Compound	Symmetry	Case	Theory	Remark	Result
HgZn3Se2Te2	R3m	-	AM05	doubtful: it includes the strain energy of another functional's geometry	ΔE_f -0.41 eV atom⁻¹
VFeMo6B8	Cm	-	DFT-HSE06	-	calculated bandgap energy 0.00 eV
WAlO4	C2/m	Co substituting for Al, 25% Co	PBEsol+DMFT	-	largest long-lived d-shell local moment in the paramagnetic state 2.690 Bohr magnetons; instantaneous d-shell moment (maximum over sites) 2.757 Bohr magnetons
YTaN2O	Pmc21	(010) surface, 18.4 Å film	vdW-DF3-opt2	-	electron affinity (EA) 3.07 eV
Ba5Nb4O15	P-3m1	In substituting for Nb (3-fold site), 1 in 4	DFT-PBEsol	-	total spin moment m_s of the cell 2 Bohr magnetons; highest spin moment of any atom 0.606 Bohr magnetons
Ta3Au2	I4/mmm	(001) surface plane, t_film = 15.2 Å	DFT-r2SCAN	-	mean NN distance 2.832 Å; vertical distance between the film's topmost and bottommost nuclei 13.78 Å; shortest interatomic distance d_min 2.828 Å
CaAg2SiSe4	I222	-	DFT-HSE06	-	calculated E_g^dir 1.626 eV
ordered SnSe0.25Te0.75	Cmmm	Br_Se, sublattice concentration 1/4	DFT-r2SCAN	-	unit-cell edge length a 8.861 Å; cell length b 12.64 Å; c 4.494 Å; doped-site bond distance d_avg, averaged over the 6 nearest neighbours 3.270 Å; volumetric strain based on volume per atom 1.544 %
SrAu3	R-3m	-	PET-OMAD-S (machine-learned potential)	-	ΔE_f -0.48 eV atom⁻¹
Mn2Co4Ga2C	I4/mmm	(101) surface plane, t_film = 16.8 Å	DFT-HSE06	-	highest spin moment of any atom 3.503 Bohr magnetons
wolframite-type ScTaO4	P2/c	Hf substituting for Ta, 12.5% Hf	DSH	-	calculated maximum bandgap in the neighbourhood of the Fermi energy 5.293 eV; calculated ε(lowest unoccupied) − ε(highest occupied) 1.082 eV; total spin moment m_s of the cell 1 Bohr magnetons; highest spin moment of any atom 0.436 Bohr magnetons
Au5Cu3Sn8	P3m1	neutral Au_i, periodic cell with 48 atoms	DFT-r2SCAN	-	D(E) averaged from about 0.4 eV below to about 0.4 eV above E_F 0.323 states/eV per atom
Sr2GeN2	Cmce	(110) surface plane, t_film = 4.8 Å	DFT-r2SCAN	-	mean NN distance 2.099 Å; vertical distance between the film's topmost and bottommost nuclei 4.624 Å; shortest interatomic distance d_min 1.812 Å
Sc2TiVO6	R3	neutral v_V, periodic cell with 40 atoms	mTASK	not the ground state	total spin moment m_s of the cell 7 Bohr magnetons; highest spin moment of any atom 2.212 Bohr magnetons
NiV2Se4	C2/m	(010) surface, 5.0 Å film	DFT-r2SCAN	-	workfunction 5.17 eV
Hf3Zr3Ir4Cu2	C2/m	-	SevenNet-0 (machine-learned potential)	doubtful: it relaxed to a cell whose proportions differ from the given one's by over 8%	Debye temperature derived from elastic moduli 164.9 K
Y2Cu3Zn4Al	P-4m2	Ga substituting for Al, 1 in 4	SOGGA11	-	D(E) averaged from about 0.4 eV below to about 0.4 eV above E_F 0.542 states/eV per atom
TlCuF3	I4/mcm	(100) surface plane, t_film = 8.9 Å	PBEsol+DMFT	-	largest long-lived d-shell local moment in the paramagnetic state 0.956 Bohr magnetons; instantaneous d-shell moment (maximum over sites) 0.982 Bohr magnetons
IrNi3Si4	R3	Co_Ni, sublattice concentration 1/12	HISS	-	D(E) averaged from about 0.4 eV below to about 0.4 eV above E_F 0.171 states/eV per atom
CePd2Si2	I4/mmm	(100) surface plane, t_film = 8.3 Å	DFT-r2SCAN	-	total magnetic moment per atom 0.19 Bohr magnetons per atom
Sr3Al2SnGe	Imm2	-	DFT-r2SCAN	-	unit-cell edge length a 4.364 Å; cell length b 4.935 Å; c 19.60 Å; density 3.999 g/cc; mean NN distance 2.943 Å; shortest interatomic distance d_min 2.532 Å
CaCuSb	P63/mmc	Sn_Sb, sublattice concentration 1/8	DFT-PBEsol	-	substitutional energy 0.69 eV
PdCuZnAl	P4mm	-	MACE-MPA-0 (machine-learned potential)	without LO-TO splitting	highest phonon wavenumber at q = 0 (without LO–TO splitting) 278 cm^-1
indium orthophosphate	I41/amd	Ge_In, sublattice concentration 1/6	DFT-PBEsol	doubtful	total spin moment m_s of the cell 0.111 Bohr magnetons; highest spin moment of any atom 0.034 Bohr magnetons
Cd6SSe4Te	C2	(100) surface plane, t_film = 19.4 Å	PET-MAD-S 1.6 (machine-learned potential)	-	specific surface energy 0.37 J/m^2
MnRhP	Pnma	(001) surface plane, t_film = 10.5 Å	DFT-r2SCAN	-	calculated bandgap energy 0.00 eV
LaIr2Al3	P6/mmm	-	DFT-HSE06	-	D(E) averaged from about 0.4 eV below to about 0.4 eV above E_F 0.368 states/eV per atom
CaZrAsPO8	Cm	-	MACE-MPA-0 (machine-learned potential)	-	ΔE_f -2.63 eV atom⁻¹
Sc2AuAg3	P4mm	Ga_Au, sublattice concentration 1/4	PET-MAD-S 1.6 (machine-learned potential)	-	substitutional energy 0.75 eV
K2SrSnBr6	R3	-	rSCAN	doubtful: it includes the strain energy of another functional's geometry	ΔE_f -1.84 eV atom⁻¹
NaBaAgSnSe4	I-4	(100) surface, 7.4 Å film	N12-SX	-	calculated bandgap energy 2.57 eV
ThIrSi3	I4mm	biaxially strained by -2% in the ordered crystal's own (001) plane	LDA+SOC	-	D(E) averaged from about 0.4 eV below to about 0.4 eV above E_F 0.390 states/eV per atom